Calculations on grain boundary diffusion of Be along the Σ5 (210)[001] symmetric tilt grain boundary in fcc Rh with DFT-PBEsol (remark: the same calculation in r2SCAN missed its lab check) yield a segregation energy from the Rh lattice interior, most stable bulk site as reference (negative = stable segregation) of -1.27 eV.